Ba3In2Ge2 [Immm] | PET-MAD-S 1.6 (machine-learned potential) | bulk elastic modulus: 34 GPa
Li₄TeSeO₈ [P222₁] | PBEsol | bulk elastic modulus: 76 GPa
K₂Cd₂STeSe [Cm] | r2SCAN | bulk elastic modulus: 21 GPa
MnRu2RhGa2 [C2/m] | SevenNet-l3i5 (machine-learned potential) (remark: not the ground state) | bulk elastic modulus: 211 GPa